Calculated properties

With DFT-r2SCAN, we obtain for ordered Sc<sub>0.25</sub>Al<sub>0.75</sub>N [Amm2] a lattice thermal conductivity in its best direction at 300 K by the Boltzmann equation in r2SCAN of 117.45 W/(m K).